First-principles data

Formula  Symmetry  Case  Method  Atomic volume [Å3/atom]
CuInSiS4  Cmcm  -  r2SCAN+rVV10  19.6
RuO4 (ruthenium tetraoxide)  I-43m  -  r2SCAN  17.9
Ba26YO26N  P-3m1  -  r2SCAN0  20.8
InCrTeO6  P-31c  -  r2SCAN+U  11.4
AgAsO2F2  Cmmm  -  r2SCAN  12.7
Pd3Al4  R3  no spin  r2SCAN  16.8
Ac10N9H  P4/m  -  r2SCAN+rVV10  20.8
CaMnF4  P21/c  -  PBEsol  12.6